tetragonal Ti$_{3}$VC$_{4}$ (I4/mmm)
functional: GGA-PBEsol
phonon-limited resistivity at 300 K: 25.8 μΩ cm

trigonal Y$_{2}$Cu$_{2}$GeSn (P3m1)
functional: GGA-PBEsol
remark: doubtful
phonon-limited resistivity at 300 K: 26.1 μΩ cm

Ba2Sr2Ag (P4/mmm)
functional: r²SCAN
phonon-limited resistivity at 300 K: 47.3 μΩ cm

Hf3TiN4 (Pmmm)
functional: GGA-PBEsol
phonon-limited resistivity at 300 K: 17.1 μΩ cm

Ca2Pt3Sb (R-3m)
functional: GGA-PBEsol
phonon-limited resistivity at 300 K: 12.8 μΩ cm

tetragonal ZnAg$_{2}$Au (I-4m2)
functional: GGA-PBEsol
phonon-limited resistivity at 300 K: 5.1 μΩ cm

trigonal Ga$_{4}$N$_{3}$As (P3m1)
functional: GGA-PBEsol
phonon-limited resistivity at 300 K: 49.4 μΩ cm

trigonal Al$_{3}$CuNiCo (P3m1), +1.6% biaxial strain in the (11-20) plane, other dimensions held
functional: GGA-PBEsol
phonon-limited resistivity at 300 K: 9.9 μΩ cm

rhombohedral Ga$_{4}$Cu$_{2}$Sc (R-3m), on the lattice of ScIr2Ga4
functional: r²SCAN
phonon-limited resistivity at 300 K: 22.6 μΩ cm

tetragonal ScIn (P4/mmm)
functional: r²SCAN
phonon-limited resistivity at 300 K: 20.1 μΩ cm

hexagonal GaZr$_{4}$GeC$_{2}$ (P-6m2)
functional: GGA-PBEsol
phonon-limited resistivity at 300 K: 25.4 μΩ cm

tetragonal AlCuMg (I4mm), on the lattice of MgZnAl
functional: GGA-PBEsol
phonon-limited resistivity at 300 K: 10.4 μΩ cm

LaScNi4In2 (P-6m2), on the lattice of LaYNi4In2
functional: GGA-PBEsol
phonon-limited resistivity at 300 K: 27.5 μΩ cm

rhombohedral AlAuSr$_{2}$ (R3m), on the lattice of Sr2PdAl
functional: GGA-PBEsol
phonon-limited resistivity at 300 K: 51.6 μΩ cm

tetragonal RhZrMg (P4/nmm)
functional: GGA-PBEsol
phonon-limited resistivity at 300 K: 23.5 μΩ cm

TiNb6In (Pm-3)
functional: r²SCAN
remark: doubtful
phonon-limited resistivity at 300 K: 113.0 μΩ cm

hexagonal AlMo$_{2}$TiC$_{2}$ (P6$_{3}$/mmc)
functional: GGA-PBEsol
phonon-limited resistivity at 300 K: 44.3 μΩ cm

PtPd (P63/mmc), on the lattice of PtAu
functional: GGA-PBEsol
phonon-limited resistivity at 300 K: 21.3 μΩ cm

tetragonal Ir$_{3}$VTi$_{4}$ (I4/mmm)
functional: GGA-PBEsol
phonon-limited resistivity at 300 K: 32.7 μΩ cm

orthorhombic PtAsS (Pmn2$_{1}$)
functional: GGA-PBEsol
phonon-limited resistivity at 300 K: 47.9 μΩ cm

tetragonal RuTiBaAs$_{2}$ (I-4m2)
functional: GGA-PBEsol
phonon-limited resistivity at 300 K: 48.7 μΩ cm

trigonal Ga$_{3}$NAs$_{2}$ (P3m1), at 3 GPa
functional: GGA-PBEsol
remark: doubtful
phonon-limited resistivity at 300 K: 77.3 μΩ cm

Ag2Cu3 (R-3m)
functional: GGA-PBEsol
phonon-limited resistivity at 300 K: 4.3 μΩ cm

YSc2Ni3 (P4/mmm)
functional: GGA-PBEsol
phonon-limited resistivity at 300 K: 12.6 μΩ cm

tetragonal W$_{5}$HfTa$_{2}$ (P-4m2)
functional: r²SCAN
phonon-limited resistivity at 300 K: 10.7 μΩ cm

cubic SnGaAu (F-43m)
functional: GGA-PBEsol
phonon-limited resistivity at 300 K: 15.0 μΩ cm

orthorhombic TiAg (Cmme), on the lattice of MgTi
functional: r²SCAN
phonon-limited resistivity at 300 K: 56.0 μΩ cm

tetragonal ZnPd$_{2}$Y$_{3}$ (P4/mmm)
functional: GGA-PBEsol
phonon-limited resistivity at 300 K: 26.8 μΩ cm

TiGa2Al (I-4m2), on the lattice of ZrGa2Al
functional: GGA-PBEsol
phonon-limited resistivity at 300 K: 15.3 μΩ cm

ZrTa2W3 (P4/mmm)
functional: GGA-PBEsol
phonon-limited resistivity at 300 K: 12.5 μΩ cm

TiTaNb6 (Amm2)
functional: r²SCAN
phonon-limited resistivity at 300 K: 45.9 μΩ cm

tetragonal ZnCu$_{3}$ (P4/mmm)
functional: GGA-PBEsol
phonon-limited resistivity at 300 K: 2.9 μΩ cm